{"compound": "orthorhombic Hg2GeO4", "space_group": "Fddd", "method": "hybrid DFT (HSE06)", "computed minimum vertical gap between the valence and conduction bands [eV]": 2.46}
{"compound": "tetragonal PdCuZn2", "space_group": "P4/mmm", "method": "DFT (r2SCAN)", "ρ_calc [g cm⁻³]": 9.44, "decomposition energy (negative if stable) [meV/atom]": 22, "cohesive energy (E_coh) [eV/atom]": 3.07, "electronic density of states at the Fermi level N(EF) [per eV per atom]": 0.31}
{"compound": "GaN–AlN alloy (24% AlN) doped with Mg to 10^16 cm⁻³, grown at 950 °C, anion share 1 and a hydrogen partial pressure of 10^0 bar, with a post-growth anneal at 950 °C", "method": "VASP (PBEsol with hybrid band edges)", "remark": "hydrogen from H2 or its compound with the anion, whichever gives it the lower chemical potential", "EA − EV [eV]": 0.695}
{"compound": "SnSe grown in a hydrogen ambient (10^0 bar, 550 °C, anion share 1) with Na at a doping level of 10^19.6 cm⁻³", "method": "Our DFT code (r2SCAN)", "remark": "in holes, at the solubility limit", "log10 of the doping limit per cubic centimeter": 20.47}
{"compound": "orthorhombic AcPaO4(100)", "space_group": "Cmc2_1", "method": "r2SCAN+rVV10", "ionization potential (IP) [eV]": 4.6}
{"compound": "trigonal LaTi3SnSb3", "space_group": "P3m1", "method": "DFT (r2SCAN)", "ρ_calc [g cm⁻³]": 6.30, "decomposition energy (negative if stable) [meV/atom]": 142, "cohesive energy (E_coh) [eV/atom]": 4.23, "electronic density of states at the Fermi level N(EF) [per eV per atom]": 0.52}
{"compound": "doped Al4AsSb3 layer (d = 1.4 µm, N = 1·10¹⁵ cm⁻³)", "method": "DFT-PBEsol", "energy above the parent binary compounds [meV/atom]": 23.0}
{"compound": "orthorhombic KRhGe", "space_group": "Pnma", "method": "DFT (r2SCAN)", "cell volume per atom [A^3/atom]": 29}